Relaxed structures from a DFT study of Ni on Al's site at the threading mixed (a+c) dislocation in AlN (P63mc)

They can include metastable forms and reference structures, such as a clean host or a free molecule. Learned potentials proposed many of the starting structures, and made any amorphous part.

The defect in the dipole's cell (Al335N336Ni, charge +1, net moment 2 μB), relaxed in r2SCAN:
672
Lattice="18.421 -18.8895 1.8583 18.7425 18.8895 -2.6399 0 0 9.9566" pbc="T T T"
N 16.704 11.744 -1.476
N 22.891 11.657 -1.549
Al 27.504 7.226 -1.396
N 19.827 11.699 -1.432
N 15.291 14.505 -1.376
Al 25.941 9.852 -1.267
N 18.456 14.421 -1.259
N 21.547 14.377 -1.289
Al 24.44 7.21 -1.068
Al 13.5 9.944 -1.144
Al 26.082 4.586 -1.02
Al 15.114 7.205 -0.994
Al 22.874 9.873 -0.999
Al 24.457 12.518 -1.022
N 20.376 17.097 -0.988
N 17.291 17.152 -0.984
Al 18.262 7.215 -0.881
Al 21.37 7.203 -0.905
Al 16.654 9.922 -0.942
Al 19.785 9.896 -0.893
Al 15.136 12.657 -0.939
Al 16.84 4.516 -0.792
Al 19.964 4.519 -0.761
Al 23.045 4.52 -0.83
Al 18.295 12.601 -0.802
Al 21.4 12.57 -0.828
Al 34.478 0.986 -0.665
Al 31.385 1.279 -0.657
Al 24.85 1.85 -0.655
Al 27.894 2.024 -0.741
Al 18.686 1.819 -0.57
Al 21.773 1.818 -0.59
Al 16.942 15.332 -0.616
Al 20.055 15.283 -0.588
Al 29.583 -0.498 -0.523
Al 23.592 -0.88 -0.367
Al 26.664 -0.803 -0.371
N 31.863 4.731 -0.383
Al 18.889 18.008 -0.291
Al 25.461 -3.566 -0.093
Al 9.44 0.451 -0.073
Al 33.38 3.72 -0.139
N 30.391 -4.282 -0.003
Al 6.54 0.776 0.049
N 7.091 4.413 -0.015
Al 28.65 -3.461 0.131
Al 3.482 0.866 0.052
Al 27.193 -6.245 0.2
Al 13.183 -3.682 0.231
N 8.836 7.101 0.31
Al 5.421 3.538 0.383
N 29.041 4.622 0.419
N 10.371 4.268 0.49
N 27.455 7.239 0.484
N 10.409 9.92 0.469
Al 30.359 -6.129 0.559
N 8.717 -4.665 0.63
Al 8.614 3.432 0.6
N 25.902 9.878 0.618
Al 11.769 -6.372 0.705
Ni 30.622 3.794 0.747
Al 7.193 6.21 0.702
N 11.966 7.117 0.662
N 7.173 -7.278 0.792
N 24.426 7.208 0.819
N 13.521 9.947 0.773
N 32.625 -1.592 0.896
N 26.08 4.558 0.859
Al 29.045 6.423 0.909
N 15.128 7.192 0.919
N 22.853 9.887 0.893
N 24.411 12.559 0.865
Al 10.261 -9.021 0.979
Al 10.275 -3.868 0.988
N 13.68 4.41 0.972
N 18.272 7.208 1.023
N 21.371 7.2 0.991
Al 27.476 9.006 1.044
N 16.664 9.925 0.966
N 19.78 9.905 1.007
N 15.154 12.672 0.971
Al 32.217 -3.418 1.086
N 27.925 1.937 1.14
N 16.859 4.495 1.116
N 19.982 4.505 1.139
N 23.058 4.507 1.064
Al 10.363 6.128 1.051
N 18.283 12.621 1.101
N 21.37 12.596 1.068
Al 8.745 -6.418 1.2
N 5.815 -4.578 1.164
N 34.498 1.029 1.239
N 24.876 1.824 1.246
Al 11.939 8.974 1.205
N 31.43 1.363 1.252
N 12.5 1.609 1.334
N 15.609 1.762 1.32
N 18.708 1.8 1.332
N 21.797 1.802 1.311
Al 25.993 6.346 1.329
N 20.008 15.318 1.313
N 16.902 15.357 1.29
N 29.554 -0.543 1.353
Al 27.631 3.719 1.43
Al 13.559 6.259 1.426
Al 24.41 8.985 1.377
Al 13.519 11.784 1.367
N 7.787 -1.974 1.501
N 20.532 -0.909 1.542
N 23.614 -0.901 1.533
N 26.671 -0.842 1.525
Al 12.166 3.438 1.55
Al 15.077 9.023 1.465
Al 22.905 11.652 1.539
N 4.715 -1.839 1.598
N 11.317 -1.335 1.633
N 14.355 -0.995 1.637
N 17.445 -0.919 1.574
Al 34.253 -0.805 1.588
Al 16.717 6.315 1.603
Al 19.842 6.312 1.641
Al 22.933 6.306 1.554
Al 18.221 9.013 1.584
Al 21.332 8.99 1.557
Al 16.69 11.726 1.593
Al 19.823 11.687 1.647
N 18.842 18.05 1.608
N 22.315 -14.389 1.704
N 19.194 -14.34 1.711
Al 7.377 -3.758 1.724
N 22.353 -3.62 1.745
Al 15.327 3.582 1.724
Al 24.625 3.633 1.66
N 33.354 3.786 1.737
Al 15.258 14.455 1.685
N 19.25 -3.615 1.759
N 25.486 -3.594 1.816
Al 31.316 -0.529 1.757
N 9.41 0.479 1.79
Al 18.457 3.613 1.783
Al 21.556 3.611 1.763
Al 18.432 14.392 1.814
Al 21.531 14.355 1.794
Al 18.826 -17.98 1.927
N 16.136 -14.269 1.858
N 20.928 -11.687 1.865
N 24.078 -11.736 1.931
N 22.55 -9.02 1.936
N 20.944 -6.318 1.88
N 24.07 -6.322 1.925
N 16.178 -3.633 1.865
N 6.553 0.813 1.94
Al 26.467 0.986 1.901
Al 29.567 1.349 1.877
N 17.829 -11.644 1.957
N 19.43 -8.992 1.954
N 17.846 -6.308 1.96
Al 4.38 -3.648 1.974
N 28.671 -3.473 2.032
Al 14.132 0.834 2.015
N 3.504 0.894 1.951
Al 17.203 0.898 1.997
Al 20.288 0.905 1.985
Al 23.376 0.916 1.954
Al 33.048 1.988 2.001
N 16.342 -8.976 2.121
N 25.697 -9.026 2.064
N 27.222 -6.259 2.11
N 13.153 -3.758 2.099
Al 17.27 17.116 2.09
Al 20.348 17.07 2.088
Al 20.72 -15.297 2.201
N 14.759 -11.598 2.223
N 14.78 -6.338 2.18
Al 19.025 -1.803 2.215
Al 22.109 -1.802 2.195
Al 25.198 -1.767 2.212
Al 28.292 -1.632 2.213
Al 11.172 0.521 2.179
Al 17.647 -15.259 2.272
Al 15.954 -1.824 2.285
Al 9.485 -1.493 2.334
Al 6.33 -1.022 2.275
Al 3.227 -0.927 2.325
N 5.446 3.57 2.29
Al 19.367 -12.581 2.437
Al 22.469 -12.616 2.419
N 13.268 -8.964 2.441
Al 20.821 -4.508 2.383
Al 23.941 -4.499 2.412
Al 12.905 -1.967 2.394
Al 20.983 -9.902 2.508
Al 19.408 -7.199 2.523
Al 22.51 -7.212 2.499
N 30.407 -6.132 2.482
Al 17.747 -4.506 2.454
N 8.628 3.431 2.494
N 30.308 3.765 2.464
Al 16.308 -12.532 2.615
Al 17.9 -9.878 2.608
Al 24.106 -9.929 2.559
Al 25.651 -7.195 2.611
N 11.715 -6.339 2.583
Al 27.119 -4.414 2.565
Al 8.184 1.586 2.644
Al 5.1 1.742 2.649
Al 2.019 1.8 2.645
N 7.223 6.224 2.612
N 11.724 -11.577 2.666
Al 16.348 -7.2 2.687
Al 14.724 -4.549 2.651
Al 31.951 4.633 2.731
Al 27.248 -9.944 2.759
N 10.141 -3.66 2.762
N 28.959 6.385 2.784
Al 14.841 -9.849 2.866
N 10.206 -8.99 2.859
Al 28.801 -7.118 2.874
N 27.425 8.986 2.93
Al 13.285 -12.476 3.014
Al 13.3 -7.202 3.005
N 32.164 -3.433 2.97
Al 7.091 4.377 3.046
N 10.418 6.124 2.974
N 8.688 -6.359 3.08
Al 11.707 -4.552 3.097
Al 30.427 -4.299 3.077
N 11.974 8.962 3.122
N 25.936 6.315 3.219
Al 11.794 -9.838 3.264
N 27.506 3.674 3.288
N 13.585 6.243 3.336
N 24.373 8.97 3.267
N 13.543 11.793 3.284
Al 10.264 -7.244 3.449
N 12.143 3.449 3.443
N 22.892 6.282 3.45
Al 8.806 7.091 3.37
N 15.094 9.021 3.376
N 22.89 11.658 3.429
N 34.21 -0.767 3.48
Al 29.011 4.679 3.5
N 16.712 6.301 3.509
N 19.818 6.295 3.541
N 18.219 9.013 3.488
N 21.313 8.984 3.453
Al 10.382 9.914 3.531
N 16.703 11.745 3.502
N 19.826 11.7 3.547
N 7.281 -3.667 3.596
N 31.28 -0.54 3.626
N 15.303 3.561 3.631
N 24.553 3.593 3.554
Al 10.425 4.301 3.575
Al 27.482 7.254 3.595
N 15.289 14.509 3.603
Al 8.838 -4.627 3.746
N 18.421 3.588 3.687
N 21.506 3.579 3.663
Al 11.95 7.129 3.722
Al 25.935 9.86 3.713
N 18.455 14.422 3.72
N 21.547 14.378 3.69
N 18.846 -17.95 3.829
N 26.439 0.953 3.805
N 29.559 1.377 3.787
Al 13.499 9.944 3.834
Al 7.218 -7.26 3.888
N 4.318 -3.602 3.866
N 14.102 0.8 3.91
N 17.166 0.864 3.897
N 20.246 0.872 3.886
N 23.333 0.879 3.855
N 33.023 2.045 3.878
Al 24.432 7.213 3.91
Al 32.625 -1.664 3.969
Al 13.66 4.455 4.033
Al 26.052 4.585 3.969
Al 15.113 7.205 3.984
Al 16.654 9.922 4.036
Al 22.872 9.874 3.979
Al 24.455 12.521 3.956
Al 15.136 12.659 4.039
N 20.374 17.098 3.99
N 17.288 17.156 3.994
N 20.737 -15.271 4.103
N 18.983 -1.836 4.114
N 22.072 -1.835 4.097
N 25.169 -1.802 4.114
N 28.258 -1.675 4.107
N 11.152 0.552 4.054
Al 18.26 7.216 4.097
Al 21.367 7.204 4.073
Al 19.784 9.897 4.085
N 17.65 -15.228 4.168
N 15.911 -1.863 4.182
N 9.426 -1.386 4.238
N 6.278 -0.968 4.179
N 3.175 -0.881 4.225
Al 27.893 2.04 4.232
Al 16.839 4.516 4.187
Al 19.96 4.519 4.217
Al 23.033 4.521 4.151
Al 18.294 12.602 4.176
Al 21.399 12.571 4.15
N 19.366 -12.562 4.334
N 22.483 -12.595 4.322
Al 5.824 -4.601 4.26
N 17.703 -4.534 4.348
N 20.792 -4.529 4.284
N 23.928 -4.519 4.32
N 12.882 -2.022 4.274
Al 34.485 0.977 4.315
Al 31.422 1.223 4.297
Al 24.848 1.85 4.324
N 20.978 -9.894 4.408
N 19.383 -7.208 4.42
N 22.503 -7.218 4.403
Al 12.504 1.676 4.404
Al 15.595 1.793 4.394
Al 18.685 1.819 4.408
Al 21.772 1.818 4.389
Al 16.941 15.335 4.363
Al 20.055 15.284 4.391
N 16.291 -12.511 4.503
N 17.877 -9.871 4.5
N 24.118 -9.924 4.467
N 25.663 -7.205 4.524
N 14.66 -4.585 4.535
N 27.122 -4.441 4.482
Al 29.573 -0.479 4.469
N 8.136 1.654 4.539
N 1.974 1.842 4.545
N 5.061 1.787 4.549
Al 17.365 -17.041 4.553
N 16.303 -7.214 4.576
Al 7.734 -2.045 4.596
Al 20.51 -0.891 4.619
Al 23.591 -0.881 4.612
Al 26.659 -0.804 4.609
N 31.83 4.642 4.603
N 27.276 -9.955 4.675
Al 4.681 -1.87 4.675
Al 11.295 -1.211 4.728
Al 14.345 -0.952 4.713
Al 17.429 -0.895 4.651
Al 18.888 18.009 4.689
Al 19.233 -14.372 4.792
Al 22.335 -14.416 4.777
N 14.799 -9.856 4.753
N 28.835 -7.134 4.793
Al 19.238 -3.598 4.838
Al 22.331 -3.602 4.819
Al 33.399 3.695 4.835
Al 16.197 -14.308 4.945
N 13.239 -12.485 4.895
Al 20.942 -11.699 4.943
N 13.239 -7.229 4.889
Al 16.179 -3.608 4.95
Al 25.46 -3.565 4.886
Al 9.44 0.452 4.904
Al 17.865 -11.659 5.042
Al 24.072 -11.747 4.999
Al 19.441 -8.99 5.035
Al 22.545 -9.017 5.011
Al 17.853 -6.295 5.043
Al 20.936 -6.305 4.957
Al 24.052 -6.306 4.998
N 11.618 -4.627 4.966
N 30.389 -4.281 4.973
Al 6.541 0.776 5.028
Al 3.482 0.866 5.03
N 7.091 4.413 4.963
N 11.74 -9.866 5.145
Al 25.677 -9.025 5.132
Al 28.651 -3.458 5.108
Al 16.371 -8.976 5.21
Al 27.193 -6.244 5.178
Al 13.183 -3.681 5.21
Al 14.822 -11.624 5.319
N 10.204 -7.272 5.328
Al 14.804 -6.318 5.275
N 28.982 4.65 5.336
N 8.836 7.101 5.288
Al 5.421 3.538 5.361
N 10.409 9.921 5.448
Al 13.315 -8.977 5.537
Al 30.359 -6.127 5.537
N 10.371 4.268 5.468
N 27.45 7.249 5.475
N 8.717 -4.659 5.61
Al 8.613 3.433 5.578
N 11.966 7.117 5.641
N 25.901 9.881 5.598
Al 11.768 -6.368 5.683
Al 30.544 3.825 5.678
Al 7.194 6.21 5.681
Al 11.791 -11.604 5.771
N 7.171 -7.273 5.769
N 24.419 7.211 5.796
N 13.521 9.947 5.751
N 24.41 12.56 5.844
N 32.623 -1.586 5.876
N 26.065 4.559 5.85
Al 29.03 6.405 5.898
N 15.128 7.193 5.897
N 16.664 9.926 5.944
N 22.852 9.889 5.871
N 15.154 12.674 5.949
Al 10.256 -9.012 5.957
Al 10.275 -3.86 5.968
N 13.68 4.41 5.95
N 23.051 4.508 6.044
Al 10.363 6.128 6.029
N 18.271 7.209 6.001
N 21.369 7.201 5.969
Al 27.475 9.011 6.03
N 19.779 9.905 5.985
N 21.37 12.597 6.047
N 5.814 -4.575 6.142
Al 32.219 -3.411 6.073
N 27.945 1.972 6.12
N 16.859 4.495 6.095
N 19.98 4.505 6.118
N 18.283 12.621 6.079
Al 8.743 -6.413 6.179
N 34.485 1.034 6.221
N 31.423 1.384 6.183
N 24.878 1.825 6.222
Al 11.939 8.975 6.184
N 29.549 -0.518 6.337
N 12.5 1.609 6.313
N 15.609 1.761 6.299
N 18.708 1.8 6.31
N 21.798 1.801 6.29
Al 25.984 6.351 6.309
Al 13.519 11.784 6.345
N 20.009 15.319 6.292
N 16.903 15.36 6.268
Al 27.639 3.763 6.42
Al 13.558 6.259 6.404
Al 15.077 9.023 6.443
Al 24.408 8.986 6.356
N 17.317 -16.998 6.45
N 7.786 -1.972 6.48
N 20.532 -0.909 6.521
N 23.614 -0.901 6.511
N 26.673 -0.835 6.503
Al 12.166 3.438 6.528
Al 22.93 6.307 6.534
Al 21.331 8.99 6.535
Al 22.905 11.652 6.518
N 4.715 -1.838 6.577
N 11.315 -1.338 6.611
N 14.354 -0.996 6.616
N 17.444 -0.92 6.552
Al 34.251 -0.801 6.57
Al 24.618 3.632 6.64
Al 16.717 6.315 6.582
Al 19.841 6.312 6.62
Al 18.221 9.013 6.563
Al 16.69 11.727 6.571
Al 19.823 11.688 6.626
N 18.844 18.05 6.587
N 22.315 -14.389 6.682
N 19.195 -14.34 6.688
Al 7.375 -3.754 6.704
N 19.25 -3.616 6.738
N 22.353 -3.619 6.723
Al 31.314 -0.509 6.729
Al 15.327 3.582 6.703
Al 21.553 3.611 6.743
N 33.38 3.787 6.703
Al 15.259 14.457 6.665
N 16.136 -14.273 6.829
N 20.928 -11.687 6.843
N 16.178 -3.635 6.843
N 25.487 -3.591 6.794
N 9.41 0.48 6.768
Al 18.456 3.613 6.762
Al 18.433 14.393 6.793
Al 21.531 14.355 6.773
Al 18.828 -17.982 6.908
N 24.078 -11.736 6.909
N 17.828 -11.647 6.934
N 19.429 -8.992 6.932
N 22.551 -9.02 6.915
N 17.845 -6.31 6.938
N 20.943 -6.318 6.858
N 24.071 -6.32 6.904
N 6.552 0.814 6.919
N 3.503 0.894 6.929
Al 23.379 0.916 6.932
Al 26.479 0.997 6.873
Al 29.585 1.391 6.911
N 25.697 -9.025 7.043
Al 4.38 -3.647 6.952
N 28.673 -3.468 7.007
Al 14.132 0.833 6.993
Al 17.203 0.897 6.976
Al 20.288 0.905 6.963
Al 33.029 2.005 6.991
N 16.34 -8.982 7.1
N 27.222 -6.257 7.088
N 13.153 -3.76 7.077
Al 17.273 17.119 7.07
Al 20.349 17.071 7.066
Al 17.651 -15.259 7.249
Al 20.721 -15.297 7.179
N 14.758 -11.616 7.202
N 14.78 -6.341 7.159
Al 19.025 -1.804 7.194
Al 22.109 -1.802 7.174
Al 25.2 -1.763 7.191
Al 28.294 -1.625 7.189
Al 11.173 0.521 7.157
Al 15.953 -1.825 7.264
Al 9.481 -1.486 7.311
Al 6.329 -1.021 7.254
Al 3.226 -0.926 7.303
N 5.446 3.571 7.269
Al 19.368 -12.581 7.415
Al 22.47 -12.616 7.397
N 13.267 -8.973 7.42
Al 17.746 -4.507 7.433
Al 20.821 -4.508 7.362
Al 23.942 -4.498 7.39
Al 12.903 -1.969 7.373
N 30.437 3.669 7.449
Al 20.983 -9.902 7.486
Al 24.106 -9.929 7.537
Al 19.408 -7.2 7.502
Al 22.511 -7.211 7.478
N 30.408 -6.13 7.46
Al 27.121 -4.411 7.543
N 8.628 3.432 7.472
Al 16.313 -12.539 7.596
N 11.723 -11.597 7.643
Al 17.9 -9.88 7.586
Al 25.652 -7.193 7.589
N 11.716 -6.343 7.562
Al 14.723 -4.552 7.63
Al 8.184 1.587 7.623
Al 5.099 1.742 7.627
Al 2.017 1.801 7.624
N 7.223 6.224 7.591
Al 27.248 -9.943 7.737
Al 16.347 -7.204 7.666
N 10.141 -3.665 7.743
Al 31.968 4.61 7.731
Al 14.839 -9.86 7.845
N 10.208 -8.996 7.837
N 28.984 6.332 7.781
Al 28.802 -7.117 7.853
N 27.433 8.973 7.912
Al 13.288 -12.501 7.98
Al 13.3 -7.208 7.984
N 32.165 -3.428 7.953
Al 7.091 4.377 8.025
N 10.419 6.124 7.952
N 8.689 -6.362 8.058
Al 11.708 -4.557 8.075
Al 30.431 -4.297 8.059
N 11.974 8.962 8.101
Al 11.793 -9.853 8.242
N 25.94 6.314 8.193
N 24.374 8.967 8.245
N 27.578 3.698 8.304
N 13.585 6.243 8.315
Al 8.807 7.09 8.348
N 13.544 11.792 8.263
Al 10.265 -7.248 8.427
N 12.143 3.448 8.421
N 22.896 6.282 8.429
N 15.094 9.02 8.354
N 21.314 8.983 8.431
N 34.217 -0.761 8.461
N 24.571 3.594 8.532
Al 29.192 4.585 8.473
N 16.713 6.301 8.487
N 19.82 6.295 8.52
N 18.22 9.012 8.466
Al 10.382 9.914 8.509
N 7.281 -3.668 8.574
N 31.3 -0.51 8.6
N 15.304 3.561 8.61
N 21.513 3.58 8.642
Al 10.426 4.301 8.553
Al 8.837 -4.629 8.724
N 18.424 3.588 8.666
Al 11.951 7.128 8.701
N 18.843 -17.949 8.808
N 4.318 -3.601 8.845
N 23.333 0.88 8.834
N 26.433 0.956 8.774
N 29.525 1.312 8.793
Al 7.217 -7.259 8.867
Al 32.628 -1.648 8.946
N 14.102 0.799 8.889
N 17.166 0.864 8.875
N 20.246 0.872 8.864
N 33.013 2.059 8.874
N 11.152 0.552 9.032
Al 13.661 4.454 9.011
N 20.739 -15.27 9.082
N 17.657 -15.226 9.144
N 18.984 -1.836 9.093
N 22.073 -1.834 9.075
N 25.171 -1.8 9.093
N 28.258 -1.691 9.086
Al 5.823 -4.6 9.239
N 15.911 -1.863 9.16
N 9.426 -1.385 9.215
N 6.278 -0.968 9.157
N 3.176 -0.881 9.204
N 19.368 -12.561 9.312
N 22.483 -12.595 9.3
N 17.703 -4.534 9.327
N 20.793 -4.529 9.262
N 23.928 -4.519 9.298
N 12.882 -2.022 9.252
N 20.979 -9.894 9.386
N 24.118 -9.924 9.445
N 19.384 -7.207 9.398
N 22.503 -7.218 9.382
Al 12.504 1.676 9.382
Al 15.595 1.793 9.373
Al 17.359 -17.038 9.53
N 16.298 -12.511 9.482
N 17.879 -9.871 9.479
N 25.663 -7.206 9.502
N 14.66 -4.586 9.514
N 27.123 -4.444 9.46
N 8.137 1.655 9.517
N 1.974 1.843 9.523
N 5.061 1.787 9.527
N 16.304 -7.214 9.554
Al 7.734 -2.045 9.574
Al 17.429 -0.895 9.63
Al 20.511 -0.891 9.597
N 27.276 -9.955 9.654
N 14.801 -9.859 9.73
Al 4.681 -1.87 9.654
Al 11.294 -1.211 9.707
Al 14.345 -0.953 9.691
Al 19.235 -14.372 9.771
Al 22.336 -14.416 9.756
N 28.835 -7.135 9.771
Al 19.238 -3.598 9.816
Al 22.332 -3.601 9.797
Al 16.204 -14.309 9.926
N 13.251 -12.5 9.851
Al 20.943 -11.698 9.921
N 13.24 -7.233 9.867
Al 20.936 -6.305 9.935
N 11.62 -4.631 9.944
Al 16.179 -3.608 9.928
Al 17.867 -11.658 10.021
Al 24.072 -11.747 9.978
Al 19.442 -8.989 10.013
Al 22.545 -9.016 9.989
Al 17.853 -6.295 10.021
Al 24.052 -6.306 9.976
N 11.744 -9.879 10.122
Al 25.677 -9.025 10.11
Al 16.372 -8.977 10.188
Al 14.821 -11.629 10.293
N 10.206 -7.279 10.306
Al 14.804 -6.32 10.253
Al 13.315 -8.982 10.514
Al 11.803 -11.624 10.745
N 17.315 -16.995 11.427
